Computed values

| compound | symmetry | case | method | quadrupole coupling eQVzz/h of ⁷³Ge [MHz] | field-gradient asymmetry η | net spin on the atom (in its Voronoi cell) [electrons] | net s spin on the atom (in its PAW sphere) [electrons] | net p spin on the atom (in its PAW sphere) [electrons] |
|---|---|---|---|---|---|---|---|---|
| rutile GeO₂ | P4₂/mnm | cobalt-for-germanium substitution (CoGe), charge -2, spin 3/2, about D2h symmetry, nucleus: Ge with 6 O at 1.81 to 1.96 Å, 3.4 Å from the atom with the most spin, mean of 4 alike | HSE06 | -13.0 | 0.64 | 0.002 | 0.001 | 0.001 |